Simulation summary

Bi2AgIrO8 (space group P2/m, #10), Te dopant on a Bi site, 1 out of 4 by r2SCAN+rVV10 => substitution energy -0.35 eV
Zn3SrBa3F14 (space group P31m, #157) by r2SCAN => CBM effective mass 0.59 m_0
Pt4Rh4Ru, thin (100)-oriented layer, thickness ≈ 8 Å, indices referred to the ordered cell by PBEsol => lattice constant a 3.828 Å, b-axis length 8.158 Å, average nearest-neighbor distance 2.600 Å, height difference Δz between the highest and lowest atoms 6.552 Å
SnSb2Te4 (space group R-3m, #166), Co dopant on a Sb site, 1 out of 8 by HSE06 => calculated largest eigenvalue gap in the neighborhood of the Fermi level 0.542 eV, calculated E_LUMO − E_HOMO 0.542 eV
Al2Cu4TiSc (space group I4_1/amd, #141), (110) face, film thickness 4.3 Å by HSE06 => density of electronic states g(E) within roughly 0.2 eV on either side of the Fermi level 0.523 states/eV per atom
AlAg2Ba (space group R-3m, #166), (11-20) face, film thickness 11.4 Å by r2SCAN+D3(BJ) => density of electronic states g(E) within roughly 0.2 eV on either side of the Fermi level 0.726 states/eV per atom
Ti2HfGeO8 (space group Pmm2, #25), Si dopant on a Ge site, 1 out of 4 by r2SCAN => lattice constant a 3.779 Å, b-axis length 3.786 Å, unit-cell edge length c 9.832 Å, average bond length at the dopant site (6 nearest neighbors) 1.827 Å, change in cell volume per atom -0.998 %
MoWV6 (space group Amm2, #38) by SOGGA => density of electronic states g(E) within roughly 0.4 eV on either side of the Fermi level 1.283 states/eV per atom
Ba4Na4SeS3F4 (space group I4mm) by PBEsol => calculated electronic band gap 3.10 eV
Al2GaBAs4 (space group R3m, #160), neutral antisite As on the Al sublattice (site 2 of 2), supercell size: 32 atoms by r2SCAN (remark: doubtful) => total spin magnetic moment of the cell 0.222 Bohr magnetons, largest local spin magnetic moment μ_spin 0.052 Bohr magnetons
TaFeBa2O6 (space group Fm-3m, #225), neutral Ta vacancy, 40-atom host supercell, chemical potentials taken from the elemental phases by r2SCAN+rVV10 (remark: not the ground state) => ΔE_f 12.73 eV
GeSi4C4Sn (space group I-4, #82), Bi dopant on a Ge site, 1 out of 4 by mBJ => calculated largest eigenvalue gap in the neighborhood of the Fermi level 1.332 eV, calculated E_LUMO − E_HOMO 0.000 eV
FeZr2Si2 (space group P4/mbm, #127) by PBEsol+DMFT => largest paramagnetic-state d-shell local moment at long times 0.609 Bohr magnetons, maximum instantaneous local moment of a d shell 1.838 Bohr magnetons, quasiparticle mass enhancement factor m*/m_b 1.631
Sn5SrTe6 (space group C2/m, #12), Ga dopant on a Sn site (site 3 of 3), 1 out of 15 by BEEF-vdW (remark: doubtful: it includes the strain energy of another functional's geometry) => substitution energy 0.36 eV
In2ScNaCl6 (space group R3, #146), Te dopant on a Cl site (next to 1 Na and 1 Sc), 1 out of 18 by PBEsol => calculated largest eigenvalue gap in the neighborhood of the Fermi level 1.331 eV, calculated E_LUMO − E_HOMO 0.000 eV
AlGaN2 (space group Pna2_1, #33), (010) face, film thickness 9.4 Å by EV93 => E_vac − E_CBM 2.70 eV